Calculated properties

a-InGaZnO4, Zn atom (bonded to 4 O; 3.92 Å from the defect) at an O vacancy (charge 0; the missing O was bonded to 1 In and 3 Zn; nearest metals In at 1.6 Å, Zn at 1.8 Å, Zn at 2.2 Å, Zn at 2.6 Å and In at 3.2 Å)
functional: r2SCAN
remark: such values missed their lab check; a learned potential made the glass
C_Q(⁶⁷Zn): 24.5 MHz
asymmetry ηQ of the quadrupole coupling tensor: 0.06